{"formula": "GaN3Sc2", "sg": "P3m1, no. 156", "case": "neutral Ga_Sc defect (site 2 of 4), 36-atom cell, from the pure elements", "xc": "GGA-PBEsol", "remark": "doubtful: it includes the strain energy of another functional's geometry", "energy of formation [eV]": 2.92}
{"formula": "Hf3ZrO8", "sg": "Pmm2", "case": "neutral Hf vacancy (site 1 of 2), 24-atom cell, from the pure elements", "xc": "GGA-PBEsol", "remark": "doubtful", "energy of formation [eV]": 17.10}